Computed values

Crystal; Symmetry; Case; Theory; Remark; Result
Cs2MgSnTe4; I-42m; (100) surface, 4.5 Å film; HSE06; -; ionization potential (IP) 5.67 eV
Sr2Zr3O8; C2/m; (110) surface, 11.2 Å film; HISS; -; ionization potential (IP) 7.17 eV
Hf5CN4; C2/m; (110) surface, 6.0 Å film; r2SCAN+SOC; -; average DOS within approximately ±0.2 eV of the Fermi level 0.316 states/eV per atom
trigonal Co₃Fe₂Ga(101̄0); P3̄m1; 3.4 Å film; r2SCAN; -; surface energy 2.57 J/m²
orthorhombic Ca₅HSn₃; Fmmm; Sr at the Ca position (Sr_Ca) (4-fold site), 1 in 20; r2SCAN; -; "lattice parameter a 11.62 Å; b-axis lattice constant 11.62 Å; c-axis length 14.90 Å; average bond length at the dopant site (4 nearest neighbors) 3.308 Å; relative change in volume per atom 0.963 %"
A15 AuTa₃; -; Ge at the Au position (Ge_Au), 1 in 8; PBEsol; -; energy of substitution -0.85 eV
Cu3Au-type Cu₃Pd; -; Pt at the Cu position (Pt_Cu), 1 in 24; PBEsol; -; energy of substitution 0.01 eV
orthorhombic MoO₄Sr(100); Cmcm; 7.6 Å film; r2SCAN; -; surface energy 0.28 J/m²
monoclinic FeSc₅; C2/m; -; PBEsol; -; Θ_D (elastic) 363.9 K
tetragonal FeNi₂Rh; I4/mmm; neutral Ni-on-Fe antisite defect (Ni_Fe), 36-atom cell; r2SCAN; -; "mean outward NN displacement Δr around the defect -0.010 Å; largest atomic shift in the host crystal 0.014 Å"
Li5AgO4; C2/m; -; G0W0+BSE; -; median optical transition energy 7.450 eV
NbW; -; (111) film, about 7 Å thick, with V for the outermost Nb; r2SCAN+SOC; -; magnetic moment per atom 0.61 μ_B/atom
Sm2Mo2C3; C2/m; -; r2SCAN; doubtful: it includes the strain energy of another functional's geometry; formation energy -0.28 eV/atom
cubic NNi₂W₃; P4₁32; -; r2SCAN; -; average DOS within approximately ±0.4 eV of the Fermi level 0.550 states/eV per atom
W3MoC4; -; (100) film, about 7 Å thick ({11-20} on the underlying hexagonal axes), with Cr for the outermost Mo; PBEsol; -; "average nearest-neighbor distance 2.081 Å; thickness d from the bottommost to the topmost atom 5.572 Å; nearest-neighbor distance between a substituted site and the rest of the film 1.927 Å"
In2GaPSb2; P3m1; (11-20) surface, 4.4 Å film; WC; -; EA 3.58 eV
cubic CoGeTa; F4̄3m; Ni at the Co position (Ni_Co), 1 in 8; PBEsol; -; energy of substitution 0.89 eV
trigonal In₂PSb; P3̄m1; -; r2SCAN; -; "lattice parameter a 4.003 Å; c-axis length 21.08 Å; calculated density 6.511 g/cm³; average nearest-neighbor distance 2.835 Å; shortest nearest-neighbor distance 2.692 Å"
Cl₆Cu₂Sn; -; Pd at the Cu position (Pd_Cu) in a sheet, 1 in 8; HSE06; doubtful; computed widest gap in the density of states around E_F 1.639 eV
rhombohedral Ge₃N₈SiSn₂; R3m; neutral Sn monovacancy (V_Sn) (6-fold site), 28-atom cell; r2SCAN; -; "mean outward NN displacement Δr around the defect 0.024 Å; largest atomic shift in the host crystal 0.092 Å"
tetragonal Ag₃Cu₇(110); P4mm; 3.9 Å film; r2SCAN; doubtful; average DOS within approximately ±0.2 eV of the Fermi level 0.264 states/eV per atom
rhombohedral GaIn₃P₂Sb₂; R3m; neutral In-on-Ga antisite defect (In_Ga), 32-atom cell; r2SCAN; -; average DOS within approximately ±0.4 eV of the Fermi level 0.034 states/eV per atom
orthorhombic NiScTi(001); Pnma; 7.3 Å film; r2SCAN; -; surface energy 1.92 J/m²
tetragonal Ge₂La₂OY₂(100); I4/mmm; 4.5 Å film; HISS; -; computed VBM–CBM gap 0.00 eV